r2SCAN predicts that a Pd2Be17(20-21) slab [P-6m2, #187] has a surface energy per unit area of 1.82 J m-2.
r2SCAN predicts that a Cu6SnO3(11-20) slab [R-3, #148] has a surface energy per unit area of 1.11 J m-2.
r2SCAN+rVV10 predicts that a CsDyS2(10-14) slab [R-3m, #166] has a surface energy per unit area of 0.48 J m-2.
r2SCAN+rVV10 gives a Tl2PdAs2Se5(110) slab [C2/c, #15] (remark: perhaps lowered by a distortion) a surface energy per unit area of 0.22 J m-2.
r2SCAN predicts that a lead metatantalate(11-1) slab [C2/c, #15] has a surface energy per unit area of 0.81 J m-2.
r2SCAN+rVV10 gives a KZnAs(0001) slab [P63/mmc, #194] (remark: may be polar) a surface energy per unit area of 0.95 J m-2.
r2SCAN gives a Ba2Re2O9(110) slab [Pnma, #62] a surface energy per unit area of 0.37 J m-2.
r2SCAN+rVV10 gives a K2BaMo2O8(01-15) slab [R-3m, #166] a surface energy per unit area of 0.46 J m-2.